Calculated properties

Neutral antisite Si on the Mo sublattice in C2 Mo1 Si1 (P-4m2) (supercell of 32 atoms) was studied in PBEsol, where its density of states within about 0.4 eV of the Fermi energy equals 0.600 states/eV per atom.

Within HSE06, Y substituting for Pt in NiAs-type PtSn (P63/mmc) (1 in 16) is found to have a density of states within about 0.4 eV of the Fermi energy of 0.342 states/eV per atom.

Within vdW-DF2, hafnium disilicide (HfSi2) (C2/c) is found to have a density of states within about 0.4 eV of the Fermi energy of 0.267 states/eV per atom.

Within LDA, Ge-site Si in Ge1 In2 Sn1 Te4 (P2/m) (1 of 4 replaced) is found to have a density of states within about 0.4 eV of the Fermi energy of 0.412 states/eV per atom.

Pd1 Rh2 (I4/mmm) was studied in LDA, where its density of states within about 0.4 eV of the Fermi energy equals 1.637 states/eV per atom.

Within HSE06, Ir substituting for Si in ZrNi2Si2 (I4/mmm) (1 in 10) is found to have a density of states within about 0.4 eV of the Fermi energy of 0.410 states/eV per atom.

Within HSE06, neutral antisite Nb on the Mo sublattice (next to 6 Nb and 2 Ti) in Mo6 Nb5 Ti1 (Immm) (supercell of 24 atoms) is found to have a density of states within about 0.4 eV of the Fermi energy of 0.780 states/eV per atom.

Within r2SCAN, the neutral Cu vacancy (next to 6 Ca and 3 Mg) in Ca1 Cu1 Mg1 (P31m) (supercell of 27 atoms) is found to have a density of states within about 0.4 eV of the Fermi energy of 0.593 states/eV per atom.

Within N12, F-site Cl (2-fold site) in Ag5 Ca1 F8 (I-4) (1 of 16 replaced) is found to have a density of states within about 0.4 eV of the Fermi energy of 0.384 states/eV per atom.

Ge1 Nb5 (Cmmm) was studied in OFR2, where its density of states within about 0.4 eV of the Fermi energy equals 0.856 states/eV per atom.

Ge11 Sn3 (R3m) was studied in LDA, where its density of states within about 0.4 eV of the Fermi energy equals 0.077 states/eV per atom.

Cu-site Au in Cu2 In1 Mg1 (P63/mmc) (1 of 12 replaced) was studied in optB88-vdW, where its density of states within about 0.4 eV of the Fermi energy equals 0.282 states/eV per atom.

Au1 N1 V1 Zr2 (P4/mmm) was studied in r2SCAN, where its density of states within about 0.4 eV of the Fermi energy equals 0.697 states/eV per atom.

The neutral Ir vacancy in B2 Ir1 N2 Ni1 Y2 (P-4m2) (supercell of 32 atoms) was studied in LDA, where its density of states within about 0.4 eV of the Fermi energy equals 0.307 states/eV per atom.

Within optB88-vdW, the neutral Al vacancy (site 4 of 5) in Al9 Cu4 Pt2 (R3) (supercell of 30 atoms) is found to have a density of states within about 0.4 eV of the Fermi energy of 0.209 states/eV per atom.

Mo-site vanadium (14-fold site) in Mo3 Ta2 (I4/mmm) (1 of 15 replaced) was studied in AM05, where its density of states within about 0.4 eV of the Fermi energy equals 0.637 states/eV per atom.